Calculated properties

According to Boltzmann transport at a constant relaxation time (r2SCAN's bands fitted to HSE06's, without spin-orbit coupling), YCuTe2 in P3m1, no. 156 (temperature: 900, bands: hse06, doping: 19) has a Seebeck coefficient with 10¹⁹ holes per cm³ at 900 K from the bands alone of 430 μV/K, a conductivity mass with 10¹⁹ holes per cm³ at 900 K of 0.44 mₑ, a complexity factor with 10¹⁹ holes per cm³ at 900 K of 3.1, a peak power factor with holes at 900 K for 10 fs of 47.0 μW/(cm K²), a peak power factor with holes at 900 K for 10 fs along the best axis of 52.7 μW/(cm K²) and a ratio of the best axis's peak power factor with holes at 900 K to the worst axis's at that doping of 1.4.

According to Boltzmann transport at a constant relaxation time (r2SCAN's bands fitted to HSE06's, with spin-orbit coupling), Zr7I6Br8 in R3, no. 146 (temperature: 900, bands: hse06, doping: 19) has a Seebeck coefficient with 10¹⁹ holes per cm³ at 900 K from the bands alone of 443 μV/K, a conductivity mass with 10¹⁹ holes per cm³ at 900 K of 0.70 mₑ, a complexity factor with 10¹⁹ holes per cm³ at 900 K of 1.9, a peak power factor with holes at 900 K for 10 fs of 29.2 μW/(cm K²), a peak power factor with holes at 900 K for 10 fs along the best axis of 42.8 μW/(cm K²) and a ratio of the best axis's peak power factor with holes at 900 K to the worst axis's at that doping of 16.4.

At the Boltzmann transport at a constant relaxation time (r2SCAN's bands fitted to HSE06's, with spin-orbit coupling) level, AgCu3O2 in R-3m (temperature: 900, bands: hse06, doping: 19) shows a Seebeck coefficient with 10¹⁹ holes per cm³ at 900 K from the bands alone of 585 μV/K, a conductivity mass with 10¹⁹ holes per cm³ at 900 K of 2.13 mₑ, a complexity factor with 10¹⁹ holes per cm³ at 900 K of 1.8, a peak power factor with holes at 900 K for 10 fs of 62.6 μW/(cm K²), a peak power factor with holes at 900 K for 10 fs along the best axis of 76.5 μW/(cm K²) and a ratio of the best axis's peak power factor with holes at 900 K to the worst axis's at that doping of 2.2.

At the Boltzmann transport at a constant relaxation time (r2SCAN's bands fitted to HSE06's, with spin-orbit coupling) level, Ca7Sn2Bi2 in R-3m, no. 166 (temperature: 900, bands: hse06, doping: 19) shows a Seebeck coefficient with 10¹⁹ holes per cm³ at 900 K from the bands alone of 461 μV/K, a conductivity mass with 10¹⁹ holes per cm³ at 900 K of 2.54 mₑ, a complexity factor with 10¹⁹ holes per cm³ at 900 K of 0.5, a peak power factor with holes at 900 K for 10 fs of 14.0 μW/(cm K²), a peak power factor with holes at 900 K for 10 fs along the best axis of 19.0 μW/(cm K²) and a ratio of the best axis's peak power factor with holes at 900 K to the worst axis's at that doping of 4.0.